Simulation summary

Calculations on ordered Zr0.25Ti0.25Hf0.5O2 [C222] with r²SCANh yield a theoretical minimum direct band gap of 4.342 eV.

Calculations on Ge2LaNbO6 [R3] with DFT-HSE06 yield a theoretical minimum direct band gap of 3.550 eV.

Calculations on ordered Ga0.75Al0.25P [P3m1] (constrained to the Ga3AlAs4 lattice) with r²SCAN0 yield a theoretical minimum direct band gap of 2.768 eV.

Calculations on ordered Ga0.5Al1.5NP [Pm] (under uniaxial strain of +4.5% in the [001] direction, other dimensions fixed) with DFT-HSE06 yield a theoretical minimum direct band gap of 1.387 eV.

Calculations on CGe2Si5 [I-42m] (sheared by +1.5% between the [110] and [001] axes) with evGW0@r²SCAN yield a theoretical minimum direct band gap of 0.895 eV.

With DFT-HSE06, we obtain for RbSi [P-62m] a theoretical minimum direct band gap of 1.843 eV.

Calculations on Cu3VS3Se [R3m] (uniaxially strained by +1.5% along [11-20]) with DFT-HSE06 yield a theoretical minimum direct band gap of 2.301 eV, an E(ε) − E(0) of 0.731 meV atom⁻¹ and a σ_uniaxial (tensile > 0) of 0.759 GPa.

Calculations on zinc blende Si0.5Ge0.5 (under biaxial strain of +2.4% in the (111) plane) with LC-ωPBE yield a theoretical minimum direct band gap of 7.135 eV, an E(ε) − E(0) of 18.03 meV atom⁻¹ and a mean in-plane stress σ_∥ (positive = tensile) of 5.927 GPa.

Calculations on SrMoS4 [I4_1/a] with DD-r²SCANH yield a theoretical minimum direct band gap of 1.958 eV.

Calculations on ScTaO4 [C2/c] with DFT-HSE06 yield a theoretical minimum direct band gap of 5.601 eV.

Calculations on Al3PAs2 [Imm2] with LDA (VWN) yield a theoretical minimum direct band gap of 1.505 eV.

Calculations on SrLa2SnO6 [R-3] (uniaxially strained by -4.5% along [11-20]) with r²SCAN+SOC yield a theoretical minimum direct band gap of 4.968 eV.